Calculated properties

[Zn(HCO₃)(OH)(H₂O)₃] in water, trigonal bipyramidal, singlet, ligand bound by 1 O, protonated at O; ligand, in any protonation state: carbonate by ωB97M-V/SMD//B3LYP-D4 with no outer waters → ε_HOMO -10.185 eV, lowest unoccupied MO energy (orbital may be spatially diffuse) 0.517 eV, ΔG_solv (implicit solvent) -146.0 kJ mol⁻¹, molecular dipole moment 7.08 D
CH₃O₃S⁻(aq), singlet; ligand, in any protonation state: methanesulfonate by ωB97M-V/SMD//B3LYP-D4 with no outer waters → ε_HOMO -9.793 eV, lowest unoccupied MO energy (orbital may be spatially diffuse) 1.113 eV, ΔG_solv (implicit solvent) -288.1 kJ mol⁻¹, molecular dipole moment referenced to the center of mass 5.96 D